Calculations on magnesium hafnate in No. 148 with DFT (PBEsol) yield a cell volume per atom of 11.3 Å3/atom. Calculations on Ca$_{3}$NbAu$_{4}$ in No. 123 with DFT-LDA (remark: doubtful: it includes the strain energy of another functional's geometry) yield a heat of formation of -0.52 eV atom⁻¹.